First-principles data

[PET-OMat-S (machine-learned potential)] Ti2CrWC4 [R-3m]: elastic tensor component C44 = 175.6 GPa, maximum phonon frequency at Γ (simulation cell) = 676.2 1/cm, Poisson's ratio (Voigt–Reuss–Hill average) = 0.244, isotropic aggregate V_P = 7.636 km s⁻¹, polycrystalline shear wave velocity = 4.446 km s⁻¹, Debye temperature from elastic constants = 685.0 K
[PET-OMat-S (machine-learned potential)] GaAlPSb [P3m1]: elastic tensor component C44 = 24.31 GPa, Poisson's ratio (Voigt–Reuss–Hill average) = 0.284, empirical Vickers hardness estimate = 4.375 GPa, isotropic aggregate V_P = 4.864 km s⁻¹, polycrystalline shear wave velocity = 2.671 km s⁻¹, Debye temperature from elastic constants = 301.2 K
[PBE] InAlO3 [R3c]: elastic tensor component C44 = 83.52 GPa, maximum phonon frequency at Γ (simulation cell) = 655.9 1/cm, Poisson's ratio (Voigt–Reuss–Hill average) = 0.264, isotropic aggregate V_P = 7.005 km s⁻¹, polycrystalline shear wave velocity = 3.966 km s⁻¹, Debye temperature from elastic constants = 598.9 K
[MACE-MPA-0 (machine-learned potential)] ZrFe6Si6 [P6/mmm] (remark: not the ground state): elastic tensor component C44 = 86.87 GPa, maximum phonon frequency at Γ (simulation cell) = 411.8 1/cm, Poisson's ratio (Voigt–Reuss–Hill average) = 0.247, isotropic aggregate V_P = 6.933 km s⁻¹, polycrystalline shear wave velocity = 4.020 km s⁻¹, Debye temperature from elastic constants = 576.4 K
[PET-MAD-S 1.6 (machine-learned potential)] HfTiN2 [P-6m2]: elastic tensor component C44 = 154.8 GPa
[PET-OMat-S (machine-learned potential)] TaNb2B2 [P4/mbm]: elastic tensor component C44 = 179.1 GPa, maximum phonon frequency at Γ (simulation cell) = 600.3 1/cm, ΔH_mix relative to Nb3B2 (P4/mbm) and Ta3B2 (P4/mbm) = -7.321 meV atom⁻¹, Poisson's ratio (Voigt–Reuss–Hill average) = 0.229, isotropic aggregate V_P = 6.872 km s⁻¹, polycrystalline shear wave velocity = 4.075 km s⁻¹
[PET-OMAD-S+D3(BJ) (machine-learned potential)] Al2Ga2Te2SeS [P3m1]: elastic tensor component C44 = 11.02 GPa, maximum phonon frequency at Γ (simulation cell) = 411.0 1/cm, ΔH_mix relative to Ga4Te2SeS (P3m1) and Al4Te2SeS (P3m1) = 29.85 meV atom⁻¹, Poisson's ratio (Voigt–Reuss–Hill average) = 0.274
[MACE-MPA-0 (machine-learned potential)] Ni2Au2In3Sn3 [P3m1]: elastic tensor component C44 = 28.02 GPa, Poisson's ratio (Voigt–Reuss–Hill average) = 0.345
[SevenNet-0 (machine-learned potential)] MgZnGe2O6 [R3]: elastic tensor component C44 = 43.13 GPa, maximum phonon frequency at Γ (simulation cell) = 663.1 1/cm, Poisson's ratio (Voigt–Reuss–Hill average) = 0.323, isotropic aggregate V_P = 6.843 km s⁻¹, polycrystalline shear wave velocity = 3.501 km s⁻¹, Debye temperature from elastic constants = 538.0 K
[rev-vdW-DF2] AlN [P-6m2]: elastic tensor component C44 = 35.87 GPa, Poisson's ratio (Voigt–Reuss–Hill average) = 0.295 [expt.: AlN (P63mc): Poisson's ratio 0.24 (ceramic, substrate material)]
[PET-OMAD-S (machine-learned potential)] Ge4TeSe3 [R3m]: elastic tensor component C44 = 34.63 GPa, maximum phonon frequency at Γ (simulation cell) = 156.4 1/cm, ΔH_mix relative to GeTe (R3m) and GeSe (R3m) = 20.55 meV atom⁻¹, Poisson's ratio (Voigt–Reuss–Hill average) = 0.247, isotropic aggregate V_P = 3.424 km s⁻¹, polycrystalline shear wave velocity = 1.985 km s⁻¹
[MACE-MPA-0 (machine-learned potential)] Zr2TiSiO8 [I-4m2]: elastic tensor component C44 = 53.69 GPa, maximum phonon frequency at Γ (simulation cell) = 900.6 1/cm, Poisson's ratio (Voigt–Reuss–Hill average) = 0.337, isotropic aggregate V_P = 8.082 km s⁻¹, polycrystalline shear wave velocity = 4.012 km s⁻¹, Debye temperature from elastic constants = 584.4 K
[SevenNet-l3i5 (machine-learned potential)] CoCu [P-3m1]: elastic tensor component C44 = 48.69 GPa, Poisson's ratio (Voigt–Reuss–Hill average) = 0.376, isotropic aggregate V_P = 5.547 km s⁻¹, polycrystalline shear wave velocity = 2.475 km s⁻¹, Debye temperature from elastic constants = 368.8 K
[SevenNet-0 (machine-learned potential)] InAlS3 [R3c]: elastic tensor component C44 = 27.36 GPa, Poisson's ratio (Voigt–Reuss–Hill average) = 0.324, isotropic aggregate V_P = 5.407 km s⁻¹, polycrystalline shear wave velocity = 2.761 km s⁻¹, Debye temperature from elastic constants = 340.3 K
[PET-OMat-S (machine-learned potential)] CdSnMoO6 [P312]: elastic tensor component C44 = 23.74 GPa, Poisson's ratio (Voigt–Reuss–Hill average) = 0.342, isotropic aggregate V_P = 5.099 km s⁻¹, polycrystalline shear wave velocity = 2.501 km s⁻¹, Debye temperature from elastic constants = 352.9 K
[PET-MAD-S 1.6 (machine-learned potential)] Al3GaAs2Sb2 [P3m1]: elastic tensor component C44 = 27.47 GPa, maximum phonon frequency at Γ (simulation cell) = 354.0 1/cm, ΔH_mix relative to Ga2AsSb (P3m1) and Al2AsSb (P3m1) = 2.390 meV atom⁻¹, Poisson's ratio (Voigt–Reuss–Hill average) = 0.266, empirical Vickers hardness estimate = 4.931 GPa, isotropic aggregate V_P = 4.867 km s⁻¹
[r2SCAN+D3(BJ)-ATM] MgZnSSe [P3m1]: elastic tensor component C44 = 18.96 GPa, Poisson's ratio (Voigt–Reuss–Hill average) = 0.338, isotropic aggregate V_P = 5.061 km s⁻¹, polycrystalline shear wave velocity = 2.505 km s⁻¹, Debye temperature from elastic constants = 296.4 K
[MACE-MPA-0+D3(BJ) (machine-learned potential)] In4GaAs5 [R3m]: elastic tensor component C44 = 18.59 GPa, Poisson's ratio (Voigt–Reuss–Hill average) = 0.337, empirical Vickers hardness estimate = 3.191 GPa, isotropic aggregate V_P = 3.976 km s⁻¹, polycrystalline shear wave velocity = 1.972 km s⁻¹, Debye temperature from elastic constants = 218.0 K
[EAM (force field)] CoPtNi [I4mm]: elastic tensor component C44 = 92.64 GPa, Poisson's ratio (Voigt–Reuss–Hill average) = 0.366, isotropic aggregate V_P = 4.313 km s⁻¹, polycrystalline shear wave velocity = 1.980 km s⁻¹, Debye temperature from elastic constants = 289.9 K
[PBE] InGaSb2 [P3m1]: elastic tensor component C44 = 18.29 GPa, Poisson's ratio (Voigt–Reuss–Hill average) = 0.267, empirical Vickers hardness estimate = 3.292 GPa, isotropic aggregate V_P = 3.581 km s⁻¹, polycrystalline shear wave velocity = 2.020 km s⁻¹, Debye temperature from elastic constants = 208.0 K
[Stillinger-Weber (force field)] Cd2SSe [P3m1]: elastic tensor component C44 = 33.44 GPa, Poisson's ratio (Voigt–Reuss–Hill average) = 0.240, isotropic aggregate V_P = 4.448 km s⁻¹, polycrystalline shear wave velocity = 2.602 km s⁻¹, Debye temperature from elastic constants = 289.1 K
[GFN1-xTB (tight binding)] Sn5SiGe6 [P3m1]: elastic tensor component C44 = 16.20 GPa
[SevenNet-0+D3(BJ) (machine-learned potential)] Sc2GaAlO6 [R3]: elastic tensor component C44 = 81.95 GPa, maximum phonon frequency at Γ (simulation cell) = 673.7 1/cm, ΔH_mix relative to Ga3AlO6 (R3) and Sc3AlO6 (R3) = 5.416 meV atom⁻¹, Poisson's ratio (Voigt–Reuss–Hill average) = 0.307, isotropic aggregate V_P = 8.069 km s⁻¹, polycrystalline shear wave velocity = 4.257 km s⁻¹
[PET-OMat-S (machine-learned potential)] ScGa3Al2N6 [P3m1]: elastic tensor component C44 = 73.14 GPa, Poisson's ratio (Voigt–Reuss–Hill average) = 0.267